Calculated properties

Calculations on dicobalt hexacarbonyl tert-butylacetylene adsorbed on methylated amorphous SiO2 with 2.8 Si-CH3/nm² and 1.4 OH/nm² (model of SiOCH) (simulation cell cross-section 1.45 nm²) with r2SCAN+rVV10 (remark: one patch of a glass that a learned potential made; the slab may have a lower form) yield a minimum interatomic distance between Co of the adsorbed molecule and H of the substrate surface of 2.62 angstrom and a net QTAIM (Bader) charge of the adsorbed species of 0.02 e.